DFT results

Compound & Symmetry & System & Theory & Remark & Result \\
\hline
TaW$_{2}$Mo & Fm-3m, No. 225 & point defect V$_{Mo}^{0}$, calculated in a cell of 32 atoms & BEEF-vdW & - & density of states within about 0.4 eV of the Fermi level 0.600 states/eV per atom \\
CsCl-type FeSi & - & point defect Co$_{Fe}$, site fraction 1/16 & r2SCAN+rVV10 & - & substitution energy 0.06 eV \\
CrSCl & Pmmn, No. 59 & freestanding sheet, 1L & rVV10 & - & ionization potential 6.37 eV \\
ScAgGe & P-6m2 & (11-20) surface, 10.8 Å film & HSE06 & - & work function 4.22 eV \\
Ca$_{2}$Au$_{3}$InAl$_{4}$ & P-4m2, No. 115 & point defect N$_{i}^{0}$, calculated in a cell of 30 atoms & r2SCAN+rVV10 & - & density of states within about 0.4 eV of the Fermi level 0.379 states/eV per atom \\
Ta$_{4}$WC$_{5}$ & - & slab model of the (100) surface, thickness ≈ 14 Å, indexed as {211} in the underlying cubic cell, Hf substituted for the outermost Ta & mBEEF & - & work function 3.75 eV \\
Hf2FeCu & P4/mmm & (110) surface, 6.6 Å film & HSE06 & - & spin polarisation near the Fermi level -11.94 %; largest spin moment on one atom 2.196 μB \\
Ag2ZnF5 & Cmcm & (001) surface, 10.6 Å film & r2SCAN+SOC & - & work function 7.12 eV \\
Cs$_{2}$Li$_{2}$ZrSe$_{4}$ & C222, No. 21 & - & B3LYP & - & calculated widest gap near the Fermi level 3.863 eV; calculated gap between filled and empty levels 3.863 eV \\
LiF & I4/mmm, No. 139 & point defect O$_{F}$, 6.25% O-doped, under -1.6% (001) epitaxial strain & GGA-PBEsol & - & net spin moment of the cell 0.998 μB; largest spin moment on one atom 0.679 μB \\
A15 Mo$_{3}$Ir & - & - & AM05 & - & density of states within about 0.4 eV of the Fermi level 1.036 states/eV per atom \\
ordered Cd$_{0.5}$Hg$_{0.5}$S & Pna2$_{1}$, No. 33 & (1 0 0) surface, 14.3 Å slab & r2SCAN+D3(BJ)-ATM+SOC & - & ionization potential 5.91 eV \\
In2Te & Cmcm & (100) surface, 4.3 Å film & HSE12s & - & work function 4.51 eV \\
In$_{2}$AlSb$_{3}$ & Pmmn, No. 59 & (0 0 1) surface, 10.5 Å slab & r²SCAN & doubtful: it includes the strain energy of another functional's geometry & surface energy 0.33 J/m2 \\
Ga2SeSTe & Cc & - & mBJ & - & onset of strong absorption (10 per μm) 3.132 eV; reflectance at 589 nm 20.44 %; refractive index at 589 nm 2.650; extinction coefficient at 589 nm 0.000; refractive index at 193 nm 2.051; extinction coefficient at 193 nm 1.826 \\
Pb$_{3}$Zn$_{2}$S$_{5}$ & C2/m, No. 12 & - & GGA-PBEsol & without LO-TO splitting & highest zone-center phonon 349 cm-1 \\
Ca$_{2}$SiS$_{4}$ & Ama2, No. 40 & point defect Si$_{S}^{0}$ (5-fold site), calculated in a cell of 28 atoms & TASK & - & net spin moment of the cell 2 μB; largest spin moment on one atom 0.520 μB \\
Ta$_{2}$Se & P4/nmm, No. 129 & freestanding sheet, 3-layer slab & r2SCAN+D3(BJ) & - & cleavage energy 0.76 J/m2 \\
AuSnSb$_{2}$ & I-42d, No. 122 & point defect Si$_{Sn}$, site fraction 1/8 & r²SCAN & - & substitution energy 0.43 eV \\
UCoGa$_{5}$ & P4/mmm, No. 123 & point defect Ni$_{Co}$, site fraction 1/4 & r²SCAN & - & lattice constant a 4.202 Å; lattice constant c 6.645 Å; mean distance from the doped site to its 8 nearest neighbours 2.473 Å; change in volume per atom 0.283 % \\
ZrTi$_{2}$Sn$_{2}$S$_{10}$ & P3m1, No. 156 & - & r2SCAN+D3(BJ) & - & lattice constant a 3.571 Å; lattice constant c 29.11 Å \\
Ni$_{2}$CuSb & - & slab model of the (110) surface, slab thickness of about 10 Å & r²SCAN & - & work function 4.67 eV \\
Si$_{4}$CGe$_{3}$ & P-4m2, No. 115 & point defect V$_{C}^{0}$, 64-atom simulation cell, with respect to the elemental phases & LDA & doubtful: it includes the strain energy of another functional's geometry & formation energy -0.19 eV \\
Ca$_{3}$NbN$_{3}$ & Cmcm, No. 63 & point defect C$_{N}$ (6-fold site), site fraction 1/12 & AM05 & doubtful & net spin moment of the cell 0.335 μB; largest spin moment on one atom 0.096 μB \\